Calculated properties

Within LDA, perovskite BaTiO3 ((110) film at +2% biaxial strain, space group Cm) (remark: not checked against measurements) is found to have a strain energy relative to the stress-free cell of 43.8 meV per formula unit and a mean in-plane stress (positive if tensile) of 5.4 GPa.
Within r2SCAN + T-matrix and Boltzmann transport, As on N's site in wurtzite AlN [P63mc] (charge +1, 1 unpaired electron, no free-carrier scattering, 1e20 defects/cm³, averaged over directions) (remark: this method missed its lab check on dopants that give free carriers; the defect's scattering is probably a little low; leaves out scattering by the defect's spin or reorientation) is found to have a lattice thermal conductivity at 300 K (free paths limited by boundaries to 20 nm) of 24.7 W/(m K), a lattice thermal conductivity at 300 K (free paths limited by boundaries to 100 nm) of 44.4 W/(m K) and a lattice thermal conductivity at 300 K (free paths limited by boundaries to 1000 nm) of 63.7 W/(m K).
Within PBEsol, Hf0.5Zr0.5O2:Er (Pca2₁, 6.25% cation-site substitution, 1.56% of O sites vacant for charge balance) (stress-free, single Hf15Zr15Er2O63 special quasirandom structure, collective polarization reversal through the Pbcm intermediate with oxygen crossing the cation planes) (remark: the same calculation in r2SCAN+rVV10 missed its lab check; real films switch at far lower fields) is found to have an intrinsic coercive field from the path's steepest slope (forward) of 17.6 MV/cm and an intrinsic coercive field from the path's steepest slope (backward) of 16.5 MV/cm.
Within rev-vdW-DF2//r2SCAN+rVV10, the reaction Si-H* + Sn(NMe2)4 → Si-Sn(NMe2)3* + HNMe2 (ligand exchange on a hydrogen-ended surface) on 2×1-reconstructed Si(100) with each dimer atom terminated by one H (surface supercell of 1.18 nm²) (remark: not checked against measurements) is found to have an activation barrier (from the adsorbed state) of 0.44 eV, a transition-state energy (relative to the separated reactants) of -0.16 eV, a reverse barrier (from the adsorbed products) of 1.08 eV and an overall barrier (largest rise from any state to a later one, desorption included) of 0.44 eV.
the CH3C(C)CH2 adsorbate on Ni(111) was studied in RPBE//rev-vdW-DF2 (remark: the same calculation in rev-vdW-DF2 missed its lab check), where its formation energy (against CH4(g) and H2(g)) equals 5.02 eV.
Rh_4 on clean GaN(10-10) (before reaction with the surface) was studied in rev-vdW-DF2 (remark: the same calculation in r2SCAN+rVV10 missed its lab check; a larger cell may hold a lower, longer shape), where its energy of the heaped or upright form less the flat-lying form equals 0.66 eV.
Tricarbonyl(trimethylenemethane)ruthenium adsorbed on TiN(111) with F adsorbed at full coverage in the would-be N positions of the next layer (supercell area of 0.93 nm²) was studied in r2SCAN+rVV10, where its shortest distance from the molecule's O to the surface's F equals 2.89 Å and its net Bader charge of the adsorbed molecule equals 0.01 e.
Within rev-vdW-DF2, CH3CH(CH2)OH adsorbed on Co(0001) is found to have a net Bader charge on the adsorbate of -0.32 e, a work function change on adsorption (one adsorbate per 0.85 nm²) of -1.17 eV and a highest harmonic wavenumber of the adsorbate of 3595 cm-1.
Si–N bond cleavage in the silicon oxynitride cluster model Si(OSiH3)2(OH)-NHSiH3 by HF together with H3O⁺ in aqueous solution (with 3 extra water molecules treated explicitly, 1 mol L⁻¹ preassembled etchant, via an associative pathway) was studied in PBE0-D3(BJ)/SMD//B3LYP-D4 (remark: this method missed its lab check; ωB97M-V's Si-N barriers are far below those from measured etch rates), where its Gibbs energy barrier at 25 °C (largest rise from the reactants or any minimum reached first) equals 35.0 kJ/mol and its log10 of the Eyring rate per bond in s⁻¹ (25 °C, 1 mol/L of preassociated etchant) equals 6.7.
An F atom (in F3Si; bonded to Si, and to Al of the surface) of reacted SiF4 (split into F3Si (on Al, F and O) and F (on Al)) on non-crystalline Al2O3 carrying 7.2 fluorine atoms per nm² of surface (areal coverage of 0.90 per square nanometer) was studied in r2SCAN ΔSCF on r2SCAN+rVV10 geometries (remark: its lab check passed, but had no case like this; one small patch, and a learned potential made the glass; the surface is metastable, as it has a lower form; other products may be lower), where its core-level F 1s binding energy (from the vacuum level of the adsorbate-free surface, calibrated to one measured line) equals 693.54 eV.
Within r2SCAN, a Zn atom (bonded to 4 O; 3.53 Å from the defect) at an O vacancy holding one H (charge -1; as H on metal; the missing O was bonded to 1 In, 1 Ga and 1 Zn; nearest metals Ga at 1.8 Å, Zn at 2.1 Å, In at 2.7 Å, In at 3.0 Å and Zn at 3.0 Å) in amorphous phase of In-Ga-Zn-O with 5:1:6 cation stoichiometry (remark: such values missed their lab check; a learned potential made the glass; it may ionize in a larger cell; metals trap two of the electrons, and in HSE06 such forms are almost never as stable as charge +1; includes a lasting rearrangement of the glass) is found to have a quadrupole coupling C_Q of ⁶⁷Zn of 14.6 MHz and a field-gradient asymmetry η of 0.42.
Within ωB97M-V//ωB97X-D3(BJ), the gas-phase dissociation CrOF⁻ → CrF⁻ + O (remark: not checked against measurements; unsure, as CCSD(T) disagrees) is found to have a dissociation energy at 0 K of 5.51 eV.